Calculated properties

Within r²SCAN+rVV10, Rb2DyBiSe4 (space group P2/m, no. 10) is found to have an electron effective mass along b of 0.20 m_e, a CB effective mass me* at 8° from the a* direction of 0.44 m_e and an effective mass mn* for electrons 8° away from the c axis of 1.5 m_e.
Within r²SCAN+U, SrCrF6 (space group C2/m) is found to have a main component Vzz of the EFG tensor at Sr of -2.78 ×10²¹ V/m², an asymmetry parameter η of the Sr EFG tensor of 0.76, a Sr quadrupolar coupling magnitude of 20.5 MHz, a highest nuclear quadrupole resonance frequency of strontium of 3.26 MHz, a main component Vzz of the EFG tensor at Cr of -10.9 ×10²¹ V/m² and an asymmetry parameter η of the Cr EFG tensor of 0.30.
K2CeMgS4 (space group P2/m, no. 10) was studied in r²SCAN+rVV10, where its main component Vzz of the EFG tensor at Ce equals 7.85 ×10²¹ V/m², its asymmetry parameter η of the Ce EFG tensor equals 0.83, its main component Vzz of the EFG tensor at Mg equals -0.26 ×10²¹ V/m², its asymmetry parameter η of the Mg EFG tensor equals 0.74, its Mg quadrupolar coupling magnitude equals 1.24 MHz and its highest nuclear quadrupole resonance frequency of magnesium equals 0.342 MHz.
PbMgBr4 (space group P2/m, no. 10) was studied in r²SCAN+rVV10, where its mean Pb Bader volume equals 25.1 Å^3, its mean Mg Bader volume equals 6.1 Å^3 and its mean Br Bader volume equals 38.1 Å^3.
Ag2CO3 (silver(I) carbonate) (space group C2/c, no. 15) was studied in r²SCAN+rVV10, where its me* equals 0.64 m_e.
Mg3AgGa4 (space group Immm, no. 71) was studied in DFT (r2SCAN), where its Im ε_inter at ħω = 0.5 eV equals 114, its Im ε_inter at ħω = 0.75 eV equals 81, its Im ε_inter at ħω = 1 eV equals 45, its Im ε_inter at ħω = 1.25 eV equals 32, its Im ε_inter at ħω = 1.5 eV equals 27 and its Im ε_inter at ħω = 2 eV equals 23.
Ag8Zn2Al (space group C2/m, no. 12) was studied in DFT (r2SCAN), where its real relative permittivity (n² − k²) at 633 nm equals -16 and its imaginary dielectric function ε2(633 nm) equals 4.2.
Ir-193 Mossbauer data on Y5Ir4Cu (space group P4/mmm, no. 123) was studied in DFT (r2SCAN), where its average Mössbauer isomer shift (IS) referenced to iridium metal equals 1.47 mm/s.
Within DFT (r2SCAN), La3Cu4Zn4 (space group Immm) is found to have an Im ε_inter at ħω = 3 eV of 9.5 and an Im ε_inter at ħω = 5 eV of 5.6.
Sc2Si (space group P-62m, no. 189) was studied in DFT (r2SCAN), where its average volume per atom equals 20 Å³/atom.
KU2O6 (space group F-43m, no. 216) was studied in r²SCAN+U, where its first-neighbor distance r(U–O) equals 2.08 angstrom and its first-neighbor distance r(K–O) equals 2.99 angstrom.
Cs2Pt3S4 (space group Fmmm, no. 69) was studied in r²SCAN+rVV10, where its occupation n_5p per Cs atom equals 6.0, its mean energy of the filled cesium 5p states measured from the valence band edge equals -8.77 eV, its occupation n_5d per Pt atom equals 8.7, its mean energy of the filled platinum 5d states measured from the valence band edge equals -2.69 eV, its occupation n_3p per S atom equals 4.6 and its mean energy of the filled sulfur 3p states measured from the valence band edge equals -3.69 eV.